With PBE0@PBE, we obtain for GeSi2N4 (space group Pm, No. 6) a calculated VBM–CBM gap of 5.97 eV.

Calculations on a neutral vacancy on the selenium sublattice (next to 1 Fe and 3 Ir) in FeCuIr4Se8 (space group F-43m, No. 216) (supercell size: 28 atoms) with DFT (LDA) (remark: not the ground state) yield an electronic density of states near the Fermi level (within about 0.4 eV) of 0.567 states/eV per atom, a spin polarisation near the Fermi level of -30.07 %, a net spin magnetization integrated over the cell of 7.876 μ_B and a largest local spin magnetic moment μ_spin of 3.296 μ_B.

Calculations on a (100)-oriented RuNiSi4 surface (space group C2/m, No. 12) (18.8 Å thick layer) with PET-OMat-S (machine-learned potential) yield an E_surf of 1.23 J m-2.

Calculations on a two-dimensional crystal of ScBiSb2Te6 (space group Cm, No. 8) (1 ML) with rVV10 yield a calculated minimum vertical band gap of 1.129 eV.